DFT results

We ran rev-vdW-DF2 on r2SCAN+rVV10 geometries on isolated Hf atom on substrate-free 1H-WS2 single layer with a through-thickness S divacancy, one S atom missing from each face at the same lateral site (remark: the same calculation in r2SCAN+rVV10 missed its lab check) and found that its binding energy at the global-minimum site with respect to the free atom, positive if bound is 5.62 eV, its penetration transition-state energy vs. free atom is -0.42 eV, its energy at the most stable site relative to an adatom on the pristine sheet is -3.60 eV and its ΔE_TS for passing through the sheet (ref. adatom on pristine sheet) is 1.60 eV. When a Zn atom (bonded to 5 O at 1.99 to 2.21 Å) in amorphous In-Zn oxide (In:Zn = 1:5) (defect-free, quenched sample 1) is calculated with r²SCAN (remark: such values missed their lab check; a learned potential made the glass; the sign means little, as η is near 1), the QCC C_Q for Zn-67 is 11.7 MHz and the asymmetry parameter of the nuclear quadrupole interaction is 0.97. When the complexation equilibrium [Cu(H2O)6]²⁺ + C6H5O⁻ ⇌ [Cu(C6H5O)(H2O)5]⁺ + H2O in water (ligand, in any protonation state: phenolate) is calculated with PBE0-D3(BJ)/SMD//B3LYP-D4 with no outer waters (remark: the same calculation in ωB97M-V/SMD missed its lab check; the method's mean absolute error on like measurements is 8.8 log units), the log K for binding at 25 °C is 12.2. When the etch step (*Si)3Si(OH) + H2O(g) → (*Si)2Si(OH)2 + *SiH (H2O breaking the Si-Si back bond) on Si(111), with one H on each top Si atom (1.15 nm² cell) is calculated with HSE06-D3(BJ)//r2SCAN+rVV10 with a CCSD(T) cluster correction (remark: not checked against measurements), the E_ads of the reactant (negative if bound) is -0.39 eV and the energy change on forming the product from the separated reactants is -0.12 eV.